Simulation summary

fluorinated (-111) facet of m-HfO2 (θ_F = 18.3 nm⁻²), surface Hf atom (bonded to 3 O and 4 F, and to Cl of the adsorbate; 2.1 Å below the adsorbate-free surface's top heavy atom) beside intact adsorbed AlMe2Cl, adsorbed at a surface density of 0.76 × 10¹⁴ per cm² by r2SCAN on r2SCAN+rVV10 geometries (remark: the surface is metastable, as it has a lower form; a bond of the surface opens) => Bader charge on Hf in the ground state 2.71 e
beta-silicon nitride [P63/m], Tc-for-Si substitution, charge +1, spin 1, about Cs symmetry, nucleus: Si with 4 N at 1.71 to 1.75 Å, 3.13 Å from the atom with the most spin by DD-PBE0 on HSE06 geometries => local spin population from Voronoi analysis 0.008 electrons
amorphous 4:2:3 indium-gallium-zinc oxide, O atom (bonded to 1 In and 3 Zn; 3.17 Å from the defect) at an O vacancy (charge 0; the missing O was bonded to 1 In, 1 Ga and 1 Zn; nearest metals Ga at 1.7 Å, Zn at 1.9 Å, In at 2.4 Å, Zn at 3.0 Å and Zn at 3.5 Å) by r2SCAN meta-GGA (remark: not checked against measurements; a learned potential made the glass; with the core hole its sign may differ) => initial-state O 1s core-level binding energy shift relative to the O average in the defect-free film -0.28 eV, change in the atom's initial-state O 1s binding energy on introducing the defect 0.00 eV
Al on In's site with added H near the interface of amorphous Al2O3 on amorphous In3GaZn2O8, 0.1 Å into the amorphous Al2O3 from interface 1 by TASK (remark: one site in one model; one charge is only metastable; the glass itself may hold the carrier; includes a wider rearrangement of the stack; involves a charge at which the stack's own anions bond to each other; the same calculation in HSE06 missed its lab check) => (+3/+1) charge transition level above the VBM of amorphous In3GaZn2O8 -0.58 eV
shorted metal-ferroelectric-metal structure of Pca2_1 HfO2(001) with Pt(110) as top and bottom electrodes, 8 cation planes thick, fcc Pt strained to fit the film, abrupt single-domain model, polarization counted from cubic fluorite, polarized from bottom to top, with one O moved from the film's outermost layer into the electrode at the top interface, one per 79 Å², neutral cell, planes counted from the interface that the polarization points away from by r2SCAN+rVV10 (remark: not checked against measurements; the electrode is strained by up to 6.2%; an electrode reconstructed; the defect may be spread over several sites) => mean Bader charge per cation in cation plane 1 2.60 e, mean Bader charge per cation in cation plane 2 2.65 e, mean Bader charge per cation in cation plane 3 2.65 e, mean Bader charge per cation in cation plane 4 2.65 e, mean Bader charge per cation in cation plane 5 2.66 e, mean Bader charge per cation in cation plane 6 2.66 e
adsorbed CH3CH(CH3)NC(CH3)NC(CH3)CH3 splitting into adsorbed CH3CH(CH3)NC(CH3)N and CH3CCH3 on θ-CuAl2(101) (Al/Cu-terminated) by harmonic transition-state theory on optB88-vdW//rev-vdW-DF2 (remark: the same calculation in rev-vdW-DF2 missed its lab check on barriers) => log10 of the forward rate constant in s⁻¹ at 200 °C 5.4, log10 of the forward rate constant in s⁻¹ at 300 °C 6.9, log10 of the forward rate constant in s⁻¹ at 400 °C 8.0, log10 of the backward rate constant in site⁻¹ s⁻¹ at 300 °C and unit coverages 3.8, log10 of the probability of reaction per surface impingement from the gas at 300 °C 0.0
H interstitial in 4:1:1 (In:Ga:Sn) amorphous In-Ga-Sn oxide, net charge +1, hydroxide with Sn–O = 2.09 and 2.41 Å, Ga–O = 2.11 Å, shortest noncovalent H···O distance 1.44 Å by r2SCAN meta-GGA (remark: a learned potential made the glass; this method's wavenumbers just missed their lab check) => O-H stretching vibration wavenumber without anharmonic correction 2362 cm^-1, interatomic distance of the O–H bond 1.035 Å, H Bader charge 0.63 e
MgZn7Se8 [F-43m], Ge on Zn's site, an ordered alloy, on the 4b site with 4 Se neighbours at a mean 2.47 Å by r2SCAN with HSE06 band edges => zero-phonon line energy E_ZPL for capture of a hole by the defect with charge 0 1.29 eV, lattice relaxation energy for hole capture by the 0 charge state 0.36 eV, ⟨ħω⟩ (h⁺ capture, initial q = 0) 21 meV, lower-bound estimate of the Huang–Rhys parameter S for hole trapping in charge state 0 17.6, classical activation barrier to radiationless hole capture at a centre of charge 0 0.59 eV, photoluminescence linewidth at 300 K for recombination of a valence-band hole with the defect in charge state 0 0.33 eV